DFT results

Calculations on C4H20B4Cl2N2O6 in P-1 (+1.6% uniaxial strain along [010]) with HSE06+D3 yield a longest distance from H to its first shell of neighbours of 1.088 Å.
Calculations on C26H10F2N4S2 in P-1 (at 4 GPa) with HSE06+D3 yield a longest distance from H to its first shell of neighbours of 1.081 Å and a change in volume of -16.93 %.
With r2SCAN+D3(BJ), we obtain for C$_6$H$_8$O$_2$ in C2/c (P = 2 GPa) a longest distance from H to its first shell of neighbours of 1.090 Å.
With r2SCAN+D3(BJ), we obtain for C$_{18}$H$_{10}$Cl$_2$O$_2$S$_2$ in P-1 a longest distance from H to its first shell of neighbours of 1.091 Å.